vacancy-compensated Tm-doped Pca2₁ HfO$_2$, Tm on 12.5% of cation sites and vacancies on 3.12% of O sites, stress-free cell, one SQS of composition Hf$_{28}$Tm$_4$O$_{62}$, uniform +P to -P reversal, polar ↔ spacer layers | DFT-LDA (remark: the same calculation in r2SCAN+rVV10 missed its lab check; real films switch at far lower fields) | E$_c$ (intrinsic, max. path slope, forward): 8.0 MV/cm | intrinsic switching field from the maximum slope of the energy path, backward: 3.9 MV/cm
vacancy-compensated Lu-doped Pca2₁ ZrO$_2$, Lu on 6.25% of cation sites and vacancies on 1.56% of O sites, 0% biaxially strained (001) film, disorder represented by a single Zr$_{30}$Lu$_2$O$_{63}$ SQS, concerted polarization flip via Pbcm as the oxygens pass between cations from one side of their plane to the other | r2SCAN+rVV10 (remark: this method missed its lab check; real films switch at far lower fields) | E$_c$ (intrinsic, max. path slope, forward): 15.6 MV/cm | intrinsic switching field from the maximum slope of the energy path, backward: 14.7 MV/cm
Ba,Ta-codoped polar orthorhombic Hf$_{0.5}$Zr$_{0.5}$O$_2$ (Pca2₁) with 3.12% Ba and 6.25% Ta on the cation sites, stress-free, one Zr$_{15}$Hf$_{14}$Ta$_2$BaO$_{64}$ SQS, homogeneous ferroelectric reversal along the tetragonal-mediated path | r2SCAN meta-GGA (remark: the same calculation in r2SCAN+rVV10 missed its lab check; real films switch at far lower fields) | E$_c$ (intrinsic, max. path slope, forward): 10.8 MV/cm | intrinsic switching field from the maximum slope of the energy path, backward: 10.2 MV/cm
Ti-substituted Pca2₁ HfO$_2$, 6.25% of cation sites, +2% biaxially strained (001) film, disorder represented by a single Hf$_{30}$Ti$_2$O$_{64}$ SQS, concerted polarization flip via Pbcm as the oxygens pass between cations from one side of their plane to the other | DFT (PBEsol) (remark: the same calculation in r2SCAN+rVV10 missed its lab check; real films switch at far lower fields) | E$_c$ (intrinsic, max. path slope, forward): 16.6 MV/cm | intrinsic switching field from the maximum slope of the energy path, backward: 16.5 MV/cm